First-principles data

HISS gives Hf2NiGeSi (C2/m) a density of states within about 0.2 eV of the Fermi level of 0.364 states/eV per atom.

hybrid DFT (HSE06) predicts that a (010)-oriented surface of ordered Si0.5Ge0.5 (P2_1/m) (H-passivated thin film, t = 7.8 Å) has an electron affinity of 3.11 eV.

DFT (r2SCAN) predicts that TiIr2In (P4/mmm) has a lattice constant a of 2.990 Å, a lattice constant c of 7.119 Å, a density of 14.27 g/cm³, a mean distance to the nearest neighbour of 2.708 Å and a shortest distance between two atoms of 2.648 Å.

r²SCAN+D4 gives neutral Va_Sb in Cs2K2ZnSb2 (R-3m) (28-atom simulation cell) a net spin moment of the cell of 0.994 μB and a largest spin moment on one atom of 0.079 μB.

DFT (r2SCAN) gives a (110)-oriented surface of pyrite palladium dinitride (Pa-3) (5.1 Å thick film) (remark: doubtful) a work function of 4.84 eV.

r²SCAN+D3(BJ) predicts that Ba2In2Bi2P (C2/m) has a density of states within about 0.2 eV of the Fermi level of 0.257 states/eV per atom.

r²SCAN+SOC gives In_Al (next to 6 Al, 2 Ir and 5 Pd) in IrPd3Al4 (R3) (1 out of 16) (remark: doubtful: it includes the strain energy of another functional's geometry) a substitution energy of 1.31 eV.

DFT (PBEsol) gives a (100)-oriented surface of TlSe-type thallium monosulfide (7.7 Å thick film) a surface energy of 0.18 J/m2.

r²SCAN+SOC gives a (110)-oriented surface of ScHfRhZn (P4mm) (9.1 Å thick film) a surface energy of 1.56 J/m2.

DFT (r2SCAN) gives the (100) surface of Y2VAsO8 (I-4m2) (10.6 Å film) an ionization potential of 7.67 eV.

r²SCAN+rVV10 predicts that a (001)-oriented surface of dilead trioxide (Pnma) (8.8 Å thick film) has an ionization potential of 5.29 eV.

hybrid DFT (HSE06) gives a (100)-oriented surface of Sc2AlSi2 (P4/mbm) (19.6 Å thick film) a work function of 3.60 eV.